First-principles data

PBEsol+U run on MgVPO6 (Cm) (remark: doubtful: it includes the strain energy of another functional's geometry) finished: ΔE_mix vs. C2/m MgV2O6 and C2/m MgP2O6 = 12.31 meV atom⁻¹